DFT results

MACE-MPA-0 (machine-learned potential) run on wolframite-type InNbO4, (001) surface, 5.1 Å slab finished: specific surface energy = 0.96 J/m²
r2SCAN run on W2V2S7Te in P3m1 finished: density of electronic states g(E) within roughly 0.4 eV on either side of the Fermi level = 0.257 states/eV per atom, spin polarization around the Fermi energy = -33.87 %, largest on-site spin moment = 0.925 μ_B
PBEsol run on Ta3Nb3Sn2 in Pmm2 finished: a = 5.200 Å, cell length b = 5.321 Å, unit-cell parameter c = 5.257 Å
PET-MAD-S 1.6 (machine-learned potential) run on YSc3AlN5 in Imm2 finished: maximum phonon frequency at Γ (simulation cell) = 706.4 1/cm
r2SCAN run on CdZn3S3Se in R3m finished: a = 7.903 Å, unit-cell parameter c = 9.631 Å, density = 4.626 g/cm3, mean nearest-neighbour (NN) spacing = 2.386 Å, Zn–neighbour distance averaged over the 4 closest atoms = 2.379 Å
LDA run on rocksalt MgSe in Fm-3m, point defect V(Se)^{×}, periodic cell with 54 atoms finished: calculated maximum bandgap in the neighbourhood of the Fermi energy = 0.687 eV, calculated E_gap (HOMO-LUMO) = 0.687 eV; vs measured: undoped MgSe (zinc blende, F-43m): band gap = 4.05 eV (300 K)
PET-OMAD-S (machine-learned potential) run on TiRuSi in Pnma, (001) surface, 7.2 Å slab finished: specific surface energy = 2.40 J/m²
PW91 run on rocksalt LiH, point defect Co(Li), 1-in-27 replacement finished: total spin moment per cell = 2 μ_B, largest on-site spin moment = 1.458 μ_B